Computed values

We ran r2SCAN meta-GGA on an Al5Ni4Nb(110) slab (space group #123) (film 8.1 angstroms in thickness) and found that its work function is 4.63 eV.

We ran DFT (PBEsol) on GaNi4Pt4 (space group #139) and found that its net magnetic moment is 0.20 μB/atom.

We ran BEEF-vdW on a Bi2Ti2Sr2OF2(100) slab (space group #139) (film 8.1 angstroms in thickness) (remark: doubtful: it includes the strain energy of another functional's geometry) and found that its surface energy is 0.82 J/m2.

We ran r2SCAN meta-GGA on a Rh5Ta4(100) slab (space group #139) (film 8.4 angstroms in thickness) and found that its surface energy is 2.77 J/m2.

When TaSc4P5 (space group #71) is calculated with vdW-DF2, the volume is 19.1 Å³/atom.

We ran HSE06+D3 on a sheet of HfTiS4 (space group C2/m) (3 layers) and found that its calculated band gap is 1.19 eV.

We ran r2SCAN meta-GGA on the point defect Br_Te in PdCs2SeTe (space group #8) (on 1 of 7 sublattice sites) and found that its net spin moment of the cell is 1 μB and its largest spin moment on one atom is 0.402 μB.

We ran r2SCAN meta-GGA on the point defect Ge_Ga in Ga2IrCr (space group #225) (on 1 of 16 sublattice sites) and found that its density of states within about 0.4 eV of the Fermi level is 0.396 states/eV per atom, its spin polarisation near the Fermi level is 55.84 %, its net spin moment of the cell is 27.16 μB and its largest spin moment on one atom is 3.425 μB.